{"formula": "GaAs", "sg": "#216", "case": "interstitial zinc at the 30° Shockley partial with an gallium core, Burgers vector 1/6⟨112⟩, line along ⟨110⟩, glide plane (111), core structure: glide set, with its core atoms paired along the line, one defect per 16.0 Å of line", "xc": "r2SCAN meta-GGA", "dNN(Zn) at the dislocation core, q = +2 [angstrom]": 2.36, "Löwdin Q(Zn), core site, charge state +2 [e]": 1.20, "distance of the lowest-energy site from the dislocation core centre, charge state +2 [angstrom]": 0.7, "Voronoi excess volume, before segregation, of its most favourable core site at charge +2 [%]": 1.5}
{"formula": "Zn interstitial in a-Al2SiO5", "case": "q = 0, ensemble mean over amorphous models, lowest-energy site in each", "xc": "r2SCAN meta-GGA", "remark": "this method missed its lab check; a learned potential made the glass", "NN distance around Zn [angstrom]": 2.06}
{"formula": "Ge", "sg": "Fd-3m", "case": "Zn on Ge's site at the 90° Shockley partial, Burgers vector 1/6⟨112⟩, line along ⟨110⟩, glide plane (111), core structure: glide set, with the double-period reconstruction, one defect per 16.1 Å of line", "xc": "r2SCAN meta-GGA", "nearest-neighbour distance of Zn in the bulk, charge state -2 [angstrom]": 2.38, "Löwdin atomic charge on Zn in the bulk (q = -2) [e]": 1.28}
{"formula": "Rh", "sg": "#225", "case": "Zn_Rh at the 60° 1/2⟨110⟩ dislocation, Burgers vector b = 1/2⟨110⟩, ξ = ⟨110⟩, glide on (111), linear defect density of 1 per 8.0 Å", "xc": "DFT (PBEsol)", "bulk value of the shortest Zn bond length [angstrom]": 2.67, "q_Löwdin(Zn), bulk [e]": 1.01}
{"formula": "W", "sg": "Im-3m", "case": "Zn on W's site at the 1/2⟨111⟩ edge dislocation, Burgers vector 1/2⟨111⟩, line along ⟨112⟩, glide plane (110), one defect per 7.7 Å of line", "xc": "DFT (PBEsol)", "bulk value of the shortest Zn bond length [angstrom]": 2.75, "q_Löwdin(Zn), bulk [e]": 1.11}
{"formula": "normal-density amorphous SiO2 prepared by bond switching with a single Zn interstitial", "case": "q = +1, ensemble mean over amorphous models, lowest-energy site in each", "xc": "r2SCAN meta-GGA", "remark": "this method missed its lab check; the glass is a bond-switching model", "NN distance around Zn [angstrom]": 2.13}
{"formula": "an extra Zn atom in phosphosilicate glass with one P to eight Si", "case": "charge 0, mean over cells' lowest sites", "xc": "r2SCAN meta-GGA", "remark": "this method missed its lab check; the glass is a bond-switching model", "NN distance around Zn [angstrom]": 2.31}
{"formula": "one excess Zn atom in organosilicate low-k dielectric (SiCOH) with 1/4 of bridges as CH2", "case": "q = +2, ensemble mean over amorphous models, lowest-energy site in each", "xc": "r2SCAN meta-GGA", "remark": "this method missed its lab check; the glass is a bond-switching model", "NN distance around Zn [angstrom]": 1.96}